DFT results

Compound, Space group, Case, Functional, Remark, Result
rhombohedral Bi₂MgTe₄, R3̄m, shear strain of +2.4% between the [0001] and [11̄00] directions, GFN1-xTB (tight binding), -, minimum optical phonon frequency ω_min at the Γ point (imaginary modes negative) 23.79 cm⁻¹
tetragonal lithium tetrachlorogallate, I4̄, -, HSE06, doubtful: two programs disagree under PBEsol, length of lattice vector a 5.935 Å
monoclinic GaSrH₅, P2₁, -, r²SCAN, -, minimum optical phonon frequency ω_min at the Γ point (imaginary modes negative) 51.22 cm⁻¹; mean high-frequency relative permittivity 3.844; static refractive index n(0) averaged over directions 1.960
rhombohedral antimony, -, "biaxial ε∥ = +0.5%, (112̄0) plane", HSE06, -, minimum optical phonon frequency ω_min at the Γ point (imaginary modes negative) 128.5 cm⁻¹